Simulation summary

When the recoil ejection of H from the surface of Ge(100)-(2×1) with 0.5 ML OH and 0.5 ML H, one of each on every dimer, OH on the same side of every dimer in the row (kick along the outward normal to the H atom, which has 1 H-O bond to the surface and is outermost, 1.28 nm² cell at 0 K, one trajectory after a recoil of 5.664 eV) is calculated with r²SCAN molecular dynamics, the ΔE<sub>pot</sub> at 1.72 fs is 1.58 eV, the ΔE<sub>pot</sub> at 3.96 fs is 3.67 eV, the ΔE<sub>pot</sub> at 8.47 fs is 4.66 eV, the ΔE<sub>pot</sub> at 14.99 fs is 4.88 eV and the ΔE<sub>pot</sub> at 22.67 fs is 4.75 eV.

When the recoil ejection of Al from the surface of rearranged form of amorphous Al2O3 with OH (kick along the outward normal to the Al atom, which has 4 Al-O bonds to the surface and lies 3.04 Å below the highest atom, 1.11 nm² cell at 0 K, one trajectory after a recoil of 20.33 eV) is calculated with r²SCAN molecular dynamics (remark: a learned potential made the glass), the ΔE<sub>pot</sub> at 42.95 fs is 14.79 eV, the ΔE<sub>pot</sub> at 53.45 fs is 15.58 eV, the ΔE<sub>pot</sub> at 64.81 fs is 16.47 eV and the ΔE<sub>pot</sub> at 78.26 fs is 17.07 eV.

When the recoil ejection of O from the surface of pristine monoclinic HfO<sub>2</sub>(-111) (kick along the outward normal to the O atom, which has 4 O-Hf bonds to the surface and lies 1.94 Å below the highest atom, 1.31 nm² cell at 0 K, one trajectory after a recoil of 13.7 eV) is calculated with r²SCAN molecular dynamics, the ΔE<sub>pot</sub> at 4.26 fs is 1.34 eV, the ΔE<sub>pot</sub> at 8.87 fs is 3.50 eV, the ΔE<sub>pot</sub> at 13.15 fs is 5.25 eV, the ΔE<sub>pot</sub> at 19.19 fs is 7.13 eV, the ΔE<sub>pot</sub> at 26.17 fs is 8.59 eV and the ΔE<sub>pot</sub> at 32.69 fs is 9.44 eV.

When one impact of a neutral 25 eV Ar atom on Si(110), with one H on each top Si atom (incident along the normal, on a line that passes 1.30 Å from H 1.2 Å above the top and 1.31 Å from Si at the top, slab at 0 K, depths below the host's highest atom, negative above it) is calculated with r²SCAN molecular dynamics (remark: one trajectory, not a mean), the ΔE<sub>pot</sub> at 1.2 fs is -0.01 eV, the ΔE<sub>pot</sub> at 7.1 fs is 0.11 eV, the ΔE<sub>pot</sub> at 13.1 fs is 0.82 eV, the ΔE<sub>pot</sub> at 19.2 fs is 2.38 eV, the ΔE<sub>pot</sub> at 25.9 fs is 6.13 eV and the ΔE<sub>pot</sub> at 34.1 fs is 9.17 eV.

When the recoil ejection of N from the surface of copper (110) (clean starting surface, added nitrogen coverage 5.6 nm⁻²) (kick along the outward normal to the N atom, which has 4 N-Cu bonds to the surface and is outermost, 0.72 nm² cell at 0 K, one trajectory after a recoil of 5.747 eV) is calculated with r²SCAN molecular dynamics, the ΔE<sub>pot</sub> at 104.04 fs is 5.42 eV.

We ran r²SCAN molecular dynamics on one impact of a neutral 50 eV Ar atom on clean MgO(100) surface (incident along the normal, on a line that passes 0.62 Å from O at the top and 1.48 Å from Mg at the top, slab at 0 K, depths below the host's highest atom, negative above it) (remark: one trajectory, not a mean) and found that its ΔE<sub>pot</sub> at 0.8 fs is -0.03 eV, its ΔE<sub>pot</sub> at 5 fs is -0.01 eV, its ΔE<sub>pot</sub> at 9.2 fs is 0.41 eV, its ΔE<sub>pot</sub> at 13.4 fs is 3.35 eV, its ΔE<sub>pot</sub> at 18 fs is 13.05 eV and its ΔE<sub>pot</sub> at 20.1 fs is 16.57 eV.

When one impact of a neutral 25 eV Ar atom on WS<sub>2</sub> in the monolayer limit (incident along the normal, on a line that passes 1.08 Å from S at the top and 1.12 Å from W 1.6 Å below the top, slab at 0 K, depths below the host's highest atom, negative above it) is calculated with r²SCAN molecular dynamics (remark: one trajectory, not a mean), the ΔE<sub>pot</sub> at 681.5 fs is 7.00 eV.

We ran r²SCAN molecular dynamics on the recoil ejection of ZrBr2 from the surface of m-ZrO<sub>2</sub>(-111) (bare, then O exchanged for 2 Br, 5.3/nm²) (kick along the outward normal to the group ZrBr2 as a whole, which has 2 Zr-O and 2 Zr-Br bonds to the surface and whose Zr lies 1.93 Å below the highest atom, 1.33 nm² cell at 0 K, one trajectory after a recoil of 12.04 eV) (remark: may be off, as the trajectory didn't conserve energy well) and found that its ΔE<sub>pot</sub> at 16.96 fs is 1.01 eV, its ΔE<sub>pot</sub> at 34.95 fs is 2.15 eV, its ΔE<sub>pot</sub> at 55.49 fs is 2.92 eV, its ΔE<sub>pot</sub> at 79.11 fs is 4.08 eV, its ΔE<sub>pot</sub> at 103.11 fs is 5.03 eV and its ΔE<sub>pot</sub> at 132.22 fs is 5.42 eV.

When the recoil ejection of SiF2(OH) from the surface of rearranged form of amorphous SiO2 with free OH, then modified (added HF: 5.5 per nm²) (kick along the outward normal to the group SiF2(OH) as a whole, which has 1 Si-O bond to the surface and whose Si lies 1.40 Å below the highest atom, 1.45 nm² cell at 0 K, one trajectory after a recoil of 14.24 eV) is calculated with r²SCAN molecular dynamics (remark: a learned potential made the glass), the ΔE<sub>pot</sub> at 10.3 fs is 1.64 eV, the ΔE<sub>pot</sub> at 19.3 fs is 3.28 eV, the ΔE<sub>pot</sub> at 31.3 fs is 5.58 eV, the ΔE<sub>pot</sub> at 44.8 fs is 7.79 eV, the ΔE<sub>pot</sub> at 62.8 fs is 9.33 eV and the ΔE<sub>pot</sub> at 91.3 fs is 10.55 eV.

When the recoil ejection of SiCl from the surface of β-Si3N4(0001) with 6.0 NH2 and 6.0 NH per nm², then modified (NH2 replaced by Cl: 0.7 per nm²) (kick along the outward normal to the group SiCl as a whole, which has 3 Si-N bonds to the surface and whose Si lies 2.30 Å below the highest atom, 1.50 nm² cell at 0 K, one trajectory after a recoil of 37.37 eV) is calculated with r²SCAN molecular dynamics, the ΔE<sub>pot</sub> at 5.08 fs is 2.38 eV, the ΔE<sub>pot</sub> at 10.23 fs is 6.18 eV, the ΔE<sub>pot</sub> at 15.46 fs is 9.11 eV, the ΔE<sub>pot</sub> at 21.62 fs is 10.97 eV, the ΔE<sub>pot</sub> at 26.93 fs is 12.14 eV and the ΔE<sub>pot</sub> at 33.24 fs is 13.51 eV.

When the recoil ejection of W from the surface of initially bare W(110), then modified (added O: 4.7 per nm²) (kick along the outward normal to the W atom, which has 10 W-W and 2 W-O bonds to the surface and lies 1.15 Å below the highest atom, 0.85 nm² cell at 0 K, one trajectory after a recoil of 12.58 eV) is calculated with r²SCAN molecular dynamics, the ΔE<sub>pot</sub> at 152.23 fs is 10.46 eV, the ΔE<sub>pot</sub> at 206.23 fs is 10.17 eV and the ΔE<sub>pot</sub> at 272.23 fs is 10.82 eV.

When the recoil ejection of Al from the surface of aluminum (111) (clean starting surface, added oxygen coverage 7.3 nm⁻²) (kick along the outward normal to the Al atom, which has 8 Al-Al and 2 Al-O bonds to the surface and lies 0.70 Å below the highest atom, 0.83 nm² cell at 0 K, one trajectory after a recoil of 7.078 eV) is calculated with r²SCAN molecular dynamics, the ΔE<sub>pot</sub> at 7.66 fs is 0.38 eV, the ΔE<sub>pot</sub> at 15.56 fs is 0.60 eV, the ΔE<sub>pot</sub> at 22.34 fs is 1.20 eV, the ΔE<sub>pot</sub> at 31.13 fs is 2.25 eV, the ΔE<sub>pot</sub> at 41.13 fs is 3.12 eV and the ΔE<sub>pot</sub> at 50.77 fs is 3.85 eV.